Simulation summary

Pt2Ni3Al5 in P4/mmm, #123, (110) facet, 6.3 Å film by HSE06 → density of states within about 0.2 eV of the Fermi level 0.320 states/eV per atom
U2Ru2Sn in P4/mbm, #127, (100) facet, 3.7 Å film by HSE06 → density of states within about 0.2 eV of the Fermi level 0.754 states/eV per atom
Sr2Pt2Al3 in C2/m, #12, (001) facet, 19.4 Å film by BEEF-vdW → density of states within about 0.2 eV of the Fermi level 0.418 states/eV per atom
Ca4Al2N, film, in (110) orientation,, about 8 Å thick (on the ordered crystal's own axes), with Mg for the outermost Ca by PBEsol → density of states within about 0.2 eV of the Fermi level 0.547 states/eV per atom
Y3IrAg2 in P-3m1, #164, (10-10) facet, 17.1 Å film by vdW-DF3-opt2 → density of states within about 0.2 eV of the Fermi level 0.744 states/eV per atom
Ca2Pd6Ge3 in P-62m, #189, (10-10) facet, 6.3 Å film by r2SCAN+SOC → density of states within about 0.2 eV of the Fermi level 0.447 states/eV per atom
NbRh2Al3, film, in (110) orientation,, about 8 Å thick (on the ordered crystal's own axes), with Ag for the outermost Al by r2SCAN → density of states within about 0.2 eV of the Fermi level 0.634 states/eV per atom
Ti2CoAl in R3m, (11-20) surface, 4.3 Å film by r2SCAN → density of states within about 0.2 eV of the Fermi level 0.713 states/eV per atom, spin polarisation near the Fermi level -0.75 %, largest spin moment on one atom 1.560 μB
Sc2SbTe in P4/mmm, #123, (110) facet, 8.7 Å film by BEEF-vdW (remark: doubtful) → density of states within about 0.2 eV of the Fermi level 0.504 states/eV per atom
AuSn5Sb4 in I4/mmm, #139, (100) facet, 8.5 Å film by PBEsol (remark: doubtful) → density of states within about 0.2 eV of the Fermi level 0.432 states/eV per atom
Nb4GaGe in P4/mcc, #124, (101) facet, 4.0 Å film by r2SCAN → density of states within about 0.2 eV of the Fermi level 0.896 states/eV per atom
Au3SbBi2 in Cmcm, #63, (100) facet, 20.4 Å film by BEEF-vdW → density of states within about 0.2 eV of the Fermi level 0.465 states/eV per atom